DFT results

crystal & space group & system & method & remark & result \\
\hline
rhombohedral CoB2SnO6 & R-3, no. 148 & P_O defect, sublattice concentration 1/18 & GW (G0W0@r2SCAN) & - & calculated largest energy gap near the Fermi level 1.814 eV; calculated electronic gap between occupied and empty levels 1.814 eV \\
rhombohedral CoPt2Ni intermetallic & R-3m, no. 166 & - & r2SCAN-L & - & density of states N(E) averaged over approximately EF ± 0.2 eV 1.134 states/eV per atom; Fermi velocity averaged over the Fermi surface 3.439 10⁵ m/s; spin polarization near the Fermi level -67.07 %; maximum local spin moment 1.958 μB \\
hexagonal BaMg6Ga4 intermetallic & P-6m2, no. 187 & neutral V_Ga defect (8-fold site), 33 atoms per supercell & r2SCAN+SOC & - & density of states N(E) averaged over approximately EF ± 0.4 eV 0.311 states/eV per atom \\
rhombohedral Ga4Al2PBi5 & R3, no. 146 & - & HSE06 & - & calculated band-gap energy 0.00 eV \\
rhombohedral Sr2IrZn intermetallic & R3m, no. 160 & (11-20)-oriented surface, 15.1 Å thick & PBEsol & - & density of states N(E) averaged over approximately EF ± 0.2 eV 0.690 states/eV per atom \\
monoclinic Au7AgIn2Sn2 intermetallic & C2/m, no. 12 & Ga_Sn defect, sublattice concentration 1/4 & MS-PBEl & doubtful & density of states N(E) averaged over approximately EF ± 0.4 eV 0.349 states/eV per atom \\
monoclinic ordered In1.25Ga0.25Al0.5NP & Pm, no. 6 & - & PBEsol & - & calculated band-gap energy 0.00 eV \\
hexagonal copper gold oxide CuAuO2 & P63/mmc, no. 194 & S_O defect, sublattice concentration 1/16 & HISS & - & total spin moment ms of the cell 15.75 μB; maximum local spin moment 1.037 μB \\
orthorhombic calcium platinum oxide Ca2PtO4 & Pbam, no. 55 & - & PBEsol & - & electron effective mass 0.99 m_e \\
tetragonal calcium zinc gallium silicide CaZn2GaSi (100) & I-4m2, no. 119 & 8.0 Å thick & HSEsol & doubtful: it includes the strain energy of another functional's geometry & specific surface energy 0.88 J/m² \\
monoclinic ordered In0.5Al0.5BN2 & Pm, no. 6 & neutral Al_In defect, 32 atoms per supercell & HSE06 & - & calculated largest energy gap near the Fermi level 3.933 eV; calculated electronic gap between occupied and empty levels 3.933 eV \\
tetragonal Sc3AuAl2 intermetallic & P4/mmm, no. 123 & - & r2SCAN+SOC & - & density of states N(E) averaged over approximately EF ± 0.2 eV 0.613 states/eV per atom \\
rhombohedral hafnium tantalum vanadium carbide HfTaVC2 (11-20) & R3m, no. 160 & 7.8 Å thick & r2SCAN & - & density of states N(E) averaged over approximately EF ± 0.2 eV 0.509 states/eV per atom \\
MgCd4S5 & I-4m2 & (100) surface, 4.1 Å film & PET-OMat-S+D3(BJ) (machine-learned potential) & - & specific surface energy 0.52 J/m² \\
tetragonal W8Mo intermetallic & I4/mmm, no. 139 & - & EAM (force field) & - & elastic tensor component C44 154.2 GPa; Poisson's ratio νH in the Hill approximation 0.282; longitudinal acoustic velocity (polycrystalline average) 5.269 km/s; transverse sound velocity vt of the polycrystalline aggregate 2.904 km/s; Debye temperature from elastic constants 383.4 K \\
Cu2Al & P-3m1 & (10-10) surface, 7.1 Å film & LDA & doubtful: the cells may differ in a second way, such as a distortion that only some of them made, so their differences needn't come from the stated change & workfunction 4.62 eV \\
Zn2Ge2P3As & C2 & - & PBEsol & - & compression modulus 80 GPa \\
tetragonal thallium cadmium titanium oxide Tl2CdTiO4 & I-4, no. 82 & - & HSE06 & - & calculated band-gap energy 3.11 eV \\
tetragonal Ca2Zn3Ga4Sn intermetallic & P-4m2, no. 115 & - & r2SCAN+SOC & - & density of states N(E) averaged over approximately EF ± 0.4 eV 0.231 states/eV per atom \\
CrPt5 intermetallic & - & (010) thin film, thickness ≈ 12 Å & HSE06 & - & density of states N(E) averaged over approximately EF ± 0.2 eV 0.661 states/eV per atom; spin polarization near the Fermi level 27.36 %; maximum local spin moment 3.154 μB \\
monoclinic ordered Mg0.25Zn0.75Se0.25Te0.75 (010) & Cm, no. 8 & 6.4 Å thick & r2SCAN+D3(BJ) & doubtful: it includes the strain energy of another functional's geometry & specific surface energy 0.42 J/m² \\
orthorhombic calcium vanadium antimonide CaV3Sb4 & Fmmm, no. 69 & Ge_Sb defect (6-fold site), sublattice concentration 1/16 & r2SCAN & - & lattice parameter along the a axis 5.591 Å; lattice constant b 9.748 Å; length of lattice vector c 23.98 Å; mean dopant-site bond length (CN = 6) 2.599 Å; relative change in volume per atom -0.817 % \\
TaNbSn & I4mm & neutral Nb-on-Ta antisite, 27-atom cell & BLYP & - & density of states N(E) averaged over approximately EF ± 0.4 eV 0.530 states/eV per atom \\
tetragonal YPd9In2 intermetallic & P4/mmm, no. 123 & Ni_Pd defect (site 4 of 4), sublattice concentration 1/18 & SOGGA & doubtful: it includes the strain energy of another functional's geometry & ΔE_sub 0.80 eV \\